Compound; Symmetry; Theory; Result
Ga4 In1 Ir1 Y1; #123; r²SCAN+D3(BJ)+SOC; density of states N(E) averaged over approximately EF ± 0.4 eV 0.280 states/eV per atom
In8TeS2Se5; Pm; HSE06+D3; computed direct band gap 1.302 eV